Calculated properties

When O13P4Pb3 (P-1) is calculated with r²SCAN shifted to the HSE06 gap+SOC, the direct absorption edge (α = 1 μm⁻¹) is 5.18 eV, the computed absorption edge offset above Eg is 0.14 eV, the direct absorption edge (α = 10 μm⁻¹) is 5.41 eV, the direct contribution to the absorption coefficient at 589 nm is 0.00 per μm and the ideal solar cell efficiency for a 0.5 μm thick absorber with direct absorption only is 0.0 %.

When Ba6Ga4O15Y2 (P2/c) is calculated with DFT (r2SCAN), the E_above_hull is 0.0 meV per atom, the E_coh is 5.64 eV atom⁻¹ and the ρ_calc is 5.75 g/cm3.